Calculated properties

| formula | case | functional | remark | harmonic frequency ω [cm-1] |
|---|---|---|---|---|
| α-cristobalite SiO2(101) slab bearing 4.9 single silanols (≡Si-OH) per square nanometer of surface | band of the Si-O stretch of OH bonded to Si (mixed with the motion of the slab's own bonds; the lower in wavenumber of 2 such; one mode per cell) at the reacting site after the step O-SiMe3* + ZrCl4 → O-ZrCl3* + SiMe3Cl (earlier: SiMe3(NMe2) binds at O-H and loses NMe2 as HNMe2), 1.6 nm² cell | DFT (PBEsol) | such values missed their lab check in r2SCAN+rVV10; the product may have lower forms | 913 |